According to r2SCAN, TiCu2Ir (Pmm2) has a resistivity at 300 K of 28 μΩ cm.

According to r2SCAN, AgCuZnAl (P4mm) has a density of 7.723 g/cm³, a mean distance to the nearest neighbour of 2.592 Å, a lattice constant a of 2.996 Å, a lattice constant c of 6.320 Å and a mean distance from the Ag site to its 14 nearest neighbours of 2.878 Å.

At the PET-OMAD-S (machine-learned potential) level, GaScMgS4 (Imma, No. 74) shows a bulk modulus of 80 GPa.

At the MACE-MPA-0 (machine-learned potential) level, Al3Cu6SrBa2 (C2/m, No. 12) shows a formation energy of -0.2 eV/atom.

According to PBEsol, Zr2As (I4/mmm) (+2% uniaxial strain along [001], other dimensions held) has a density of states within about 0.2 eV of the Fermi level of 0.603 states/eV per atom, an energy relative to the unstrained cell of 6.042 meV/atom and a uniaxial stress, positive in tension of 4.798 GPa.

At the PBEsol level, Ta3ZrC4 (Pmmm) (remark: without LO-TO splitting) shows a highest zone-center phonon of 675 cm-1.

At the LDA level, AlPS2Se2 (P1) (remark: doubtful: it includes the strain energy of another functional's geometry) shows a formation energy of -0.5 eV/atom.

At the rVV10 level, AlClBrI (P2_1/m, No. 11) shows a formation energy of -1.2 eV/atom.